compound; symmetry; functional; net magnetization [μB/atom]
InSbSe; P2/m; r²SCAN+rVV10; 0.00
KCdInAs2; Pnma; HSE06+D3; 0.00
TiFeRhAl; P4/nmm; r²SCAN; 0.00
Fe3Pd2SiSe12; C2/c; r²SCAN; 0.00
La3CuO6; P2/m; r²SCAN+U+rVV10; 0.00
Sc2CF2; C2/m; r²SCAN; 0.00
Y2NH2; P-3m1; r²SCAN+D4; 0.00
Mg6GeSb; P4/nmm; r²SCAN; 0.00